Si(110) with an on-top H monolayer (one per top Si) in which F replaces H at an areal density of 2.4 nm⁻², recoil ejection of SiF from the surface, kick along the outward normal to the group SiF as a whole, which has 3 Si-Si bonds to the surface and whose Si lies 1.31 Å below the highest atom, 1.25 nm² cell at 0 K, one trajectory after a recoil of 10.07 eV by r2SCAN molecular dynamics -> spin magnetic moment within the atom-centered spheres of the SiF at 8.34 fs into the trajectory 0.00 Bohr magnetons, spin magnetic moment within the atom-centered spheres of the SiF at 17.09 fs into the trajectory 0.00 Bohr magnetons, spin magnetic moment within the atom-centered spheres of the SiF at 27.59 fs into the trajectory 0.00 Bohr magnetons, spin magnetic moment within the atom-centered spheres of the SiF at 39.59 fs into the trajectory 0.15 Bohr magnetons, spin magnetic moment within the atom-centered spheres of the SiF at 53.09 fs into the trajectory 0.08 Bohr magnetons, spin magnetic moment within the atom-centered spheres of the SiF at 71.09 fs into the trajectory 0.08 Bohr magnetons